Computed values

Zn4Hf3SnO12 (P-1) was studied in DFT-PBEsol (remark: doubtful: the cell and its end members may not have kept one structure), where its energy of mixing from ZnHfO3 and ZnSnO3 in the Pnma structure equals -0.096 meV/atom.